Computed values

MACE-MPA-0 (machine-learned potential) predicts that a V_Cu (q = 0) center in Al-Cu compound Al₂Cu (space group Cmcm) (Al-rich limit, 36-atom supercell) has a defect formation energy of 0.43 eV. DFT (r2SCAN) predicts that the hexagonal gadolinium oxide (0001) surface (space group P3̄m1) (5.8 Å thin film) has an ionization potential of 6.15 eV. MACE-MPA-0 (machine-learned potential) predicts that the (010) surface of Pb3HgSeTe3 (space group Amm2) (18.2 Å film) has a surface energy γ of 0.18 J m⁻². HSE06@PBE gives the (112̄0) surface of lanthanum yttrium lutetium oxide LaY₂LuO₆ (space group P3m1) (5.5 Å thin film) a calculated lowest direct bandgap of 4.166 eV. DFT (r2SCAN) gives PdPtCd₄MgZn (space group Fmm2) a DOS near EF (about ±0.4 eV) of 0.346 states/eV per atom. DFT (r2SCAN) gives a Li_Zn center in zinc gallium aluminum oxide ZnGaAlO₄ (space group Imma) (1 in every 4 substituted) a net μ_spin per cell of 1 Bohr magnetons and a maximum spin magnetic moment on a single atom of 0.124 Bohr magnetons. PET-OMat-S+D3(BJ) (machine-learned potential) predicts that a V_Ta (q = 0) center in lithium tantalum niobium oxide Li₂TaNbO₆ (space group R3) (40-atom cell, chemical potentials of the pure elements) has a defect formation energy of 16.47 eV. rVV10 gives a 2D sheet of zirconium tin sulfide ZrSnS₄ (space group P2/m) (2 monolayers) an E_vac − E_CBM of 6.55 eV. DFT (LDA) gives Mg₂CdZnSO₃ (space group Pm) a calculated band gap of 0.71 eV. MEAM (force field) gives Co2Cu (space group P-3m1) (remark: without LO-TO splitting) a highest Γ-point phonon frequency of 246 cm-1. r2SCAN+rVV10 predicts that the (001) surface of Pd3B (space group Pnma) (7.2 Å film) has a DOS near EF (about ±0.2 eV) of 0.314 states/eV per atom. PET-MAD-S 1.6 (machine-learned potential) gives Nb4AsP3 (space group C2) a formation energy per atom of -1.02 eV atom⁻¹.